Crystal; Space group; Case; Functional; Remark; Result
β-Ti₃Au; -; -; hybrid DFT (HSE06); -; electronic DOS in a window of about ±0.4 eV centered on the Fermi energy 0.654 states/eV per atom
Co5Cu2; R-3m; Ag substituting for Cu, 25% Ag; DFT (r2SCAN); -; "electronic DOS in a window of about ±0.4 eV centered on the Fermi energy 0.702 states/eV per atom; degree of spin polarisation around EF -62.82 %; total spin magnetic moment of the cell 18.16 μ_B; maximum local spin moment 1.946 μ_B"
tetragonal FePt₄PdP; P4/mmm, #123; neutral Pd vacancy (V_Pd), 28-atom supercell; DFT (PBEsol); not the ground state; "electronic DOS in a window of about ±0.4 eV centered on the Fermi energy 0.656 states/eV per atom; degree of spin polarisation around EF -50.04 %; total spin magnetic moment of the cell 17.54 μ_B; maximum local spin moment 3.370 μ_B"
L12 AuCu₃; Pm-3m, #221; Sc dopant on an Au site (Sc_Au), 1 out of 8; r2SCAN+D3(BJ)+SOC; -; electronic DOS in a window of about ±0.4 eV centered on the Fermi energy 0.294 states/eV per atom
trigonal NiAuAgIn₂; P3m1, #156; neutral In vacancy (V_In) (next to 3 Ag, 3 Au, 3 In and 2 Ni), 30-atom supercell; HSE12; -; electronic DOS in a window of about ±0.4 eV centered on the Fermi energy 0.340 states/eV per atom
tetragonal TaRu₂Pt; P4/mmm, #123; neutral Ta antisite on the Ru site (Ta_Ru), 32-atom supercell; DFT (r2SCAN); -; electronic DOS in a window of about ±0.4 eV centered on the Fermi energy 0.683 states/eV per atom
tetragonal Sr₂Pd₄GeBi₃; P-4m2, #115; neutral Pd vacancy (V_Pd) (site 2 of 3), 30-atom supercell; hybrid DFT (HSE06); -; electronic DOS in a window of about ±0.4 eV centered on the Fermi energy 0.431 states/eV per atom
trigonal ordered Ta₀.₅Nb₀.₅N; P3m1, #156; -; DFT (r2SCAN); -; electronic DOS in a window of about ±0.4 eV centered on the Fermi energy 0.182 states/eV per atom
cubic CaCu₄In; F-43m, #216; -; OFR2; -; electronic DOS in a window of about ±0.4 eV centered on the Fermi energy 0.432 states/eV per atom
orthorhombic NaAuGe; Imm2, #44; neutral Ge vacancy (V_Ge), 24-atom supercell; DFT (r2SCAN); -; electronic DOS in a window of about ±0.4 eV centered on the Fermi energy 0.289 states/eV per atom
tetragonal MgTaIr₂; P4/mmm, #123; neutral Ta vacancy (V_Ta), 32-atom supercell; SCAN; -; electronic DOS in a window of about ±0.4 eV centered on the Fermi energy 0.386 states/eV per atom
Au2Cu3Zn3; Pmmm; Cd substituting for Cu (next to 4 Au, 4 Cu and 4 Zn), 1 in 12; DFT (r2SCAN); doubtful; electronic DOS in a window of about ±0.4 eV centered on the Fermi energy 0.251 states/eV per atom
monoclinic Y₃Ag₃Al₇Ge; Cm, #8; close dopant pair; hybrid DFT (HSE06); -; electronic DOS in a window of about ±0.4 eV centered on the Fermi energy 0.322 states/eV per atom
BaCaCoN2; C2/m; S substituting for N (5-fold site), 25% S; AM05; -; "electronic DOS in a window of about ±0.4 eV centered on the Fermi energy 0.553 states/eV per atom; degree of spin polarisation around EF -24.41 %; total spin magnetic moment of the cell 1.47 μ_B; maximum local spin moment 0.637 μ_B"
orthorhombic CoNi₃Cu₄; Cmm2, #35; -; DFT (r2SCAN); -; "electronic DOS in a window of about ±0.4 eV centered on the Fermi energy 0.851 states/eV per atom; degree of spin polarisation around EF -57.04 %; maximum local spin moment 1.962 μ_B"
monoclinic ordered In₀.₆Ga₀.₄Te; C2/m, #12; neutral In antisite on the Te site (In_Te) (site 1 of 3), 30-atom supercell; DFT (PBEsol); -; electronic DOS in a window of about ±0.4 eV centered on the Fermi energy 0.359 states/eV per atom
Ti8Al15Ge; C2; -; DFT (PBEsol); -; electronic DOS in a window of about ±0.4 eV centered on the Fermi energy 0.476 states/eV per atom
trigonal Y₃Bi₂S; P-3m1, #164; -; SOGGA; -; electronic DOS in a window of about ±0.4 eV centered on the Fermi energy 0.336 states/eV per atom
YbCr4Al8; I4/mmm; Co substituting for Cr, 12.5% Co; DFT (PBEsol); doubtful; "electronic DOS in a window of about ±0.4 eV centered on the Fermi energy 1.391 states/eV per atom; degree of spin polarisation around EF -5.76 %; total spin magnetic moment of the cell 5.108 μ_B; maximum local spin moment 1.571 μ_B"
hexagonal SrPtGa; P6₃/mmc, #194; Hg dopant on a Ga site (Hg_Ga), 1 out of 8; DFT (r2SCAN); -; electronic DOS in a window of about ±0.4 eV centered on the Fermi energy 0.525 states/eV per atom
monoclinic Zr₇C₃N₄; Cm, #8; Si dopant on a C site (Si_C) (site 2 of 3), 1 out of 9; DFT (PBEsol); -; electronic DOS in a window of about ±0.4 eV centered on the Fermi energy 0.254 states/eV per atom
orthorhombic NbNiSi; Imma, #74; neutral Ni vacancy (V_Ni), 36-atom supercell; DFT (LDA); -; electronic DOS in a window of about ±0.4 eV centered on the Fermi energy 0.694 states/eV per atom
orthorhombic Ir₂Ni; Pnma, #62; neutral Ir vacancy (V_Ir) (site 1 of 2), 24-atom supercell; r2SCAN+SOC; -; electronic DOS in a window of about ±0.4 eV centered on the Fermi energy 1.255 states/eV per atom
trigonal ZrMoS₄; P-3m1, #164; neutral S self-interstitial (Sᵢ), 48-atom supercell; DFT (LDA); doubtful: the cells may differ in a second way, such as a distortion that only some of them made, so their differences needn't come from the stated change; electronic DOS in a window of about ±0.4 eV centered on the Fermi energy 0.290 states/eV per atom
hexagonal Pt₃Ni; P-6m2, #187; neutral Pt vacancy (V_Pt) (next to 3 Ni and 9 Pt), 36-atom supercell; r2SCAN+rVV10; doubtful: the cells may be in different spin or electronic states, so their differences needn't come from the stated change; "electronic DOS in a window of about ±0.4 eV centered on the Fermi energy 0.979 states/eV per atom; degree of spin polarisation around EF -25.26 %; total spin magnetic moment of the cell 16.03 μ_B; maximum local spin moment 1.205 μ_B"
hexagonal WRh₃; P6₃/mmc, #194; Ir dopant on a W site (Ir_W), 1 out of 6; DFT (PBEsol); -; electronic DOS in a window of about ±0.4 eV centered on the Fermi energy 0.894 states/eV per atom
trigonal NbW₃Se₇Te; P3m1, #156; neutral Se vacancy (V_Se) (site 3 of 7), 48-atom supercell; optB88-vdW; -; electronic DOS in a window of about ±0.4 eV centered on the Fermi energy 0.300 states/eV per atom
trigonal CoPd; P3m1, #156; Ir dopant on a Co site (Ir_Co) (site 3 of 3), 16.7% Ir substitution; DFT (LDA); -; "electronic DOS in a window of about ±0.4 eV centered on the Fermi energy 1.243 states/eV per atom; degree of spin polarisation around EF -44.38 %; total spin magnetic moment of the cell 10.95 μ_B; maximum local spin moment 1.912 μ_B"
trigonal Ti₂Mo₂S₇Te; P3m1, #156; -; r2SCAN+D3(BJ)-ATM; -; "electronic DOS in a window of about ±0.4 eV centered on the Fermi energy 0.298 states/eV per atom; degree of spin polarisation around EF 24.60 %; maximum local spin moment 0.518 μ_B"
Ti2VCN2; I4/mmm; Mo substituting for V, 1 in 5; DFT (PBEsol); -; electronic DOS in a window of about ±0.4 eV centered on the Fermi energy 0.426 states/eV per atom
tetragonal TiCu₂Ge; P4/mmm, #123; neutral B in an interstitial position (Bᵢ), 32-atom supercell; DFT (PBEsol); -; electronic DOS in a window of about ±0.4 eV centered on the Fermi energy 0.500 states/eV per atom
rhombohedral Ta₃W; R-3m, #166; neutral H in an interstitial position (Hᵢ), 32-atom supercell; DFT (r2SCAN); -; electronic DOS in a window of about ±0.4 eV centered on the Fermi energy 0.983 states/eV per atom